Simulation summary

Formula	Space group	System	Method	Remark	Result
BaB2HfO6	R-3c	-	r2SCAN+D3(BJ)	-	mean electronic relative permittivity 3.198; long-wavelength refractive index (mean over directions) 1.788; birefringence (extraordinary less ordinary index) -0.130
PdPtTe2	Pmmm	-	PET-OMat-S (machine-learned potential)	-	volume 27.4 Å³/atom
CsBiIn2Br6	R3	-	r2SCAN+SOC	-	electron effective mass 1.57 m_e
MgPt2In	I4/mmm	+1.5% biaxial strain in the (001) plane	SevenNet-l3i5 (machine-learned potential)	without LO-TO splitting	highest zone-center phonon 253 cm-1
Ba2BiNbO6	C2/m	under uniaxial strain of +0.8% in the [001] direction	PBEsol	without LO-TO splitting	highest zone-center phonon 734 cm-1
LaRhTe	F-43m	-	LDA	without LO-TO splitting	highest zone-center phonon 161 cm-1
CaLaIrCu	P3m1	-	PBEsol	-	bulk modulus 72 GPa
silicon(IV) oxide (SiO2)	Pnma	-	r2SCAN	-	lowest optical phonon at the zone centre (negative if imaginary) 100.2 cm⁻¹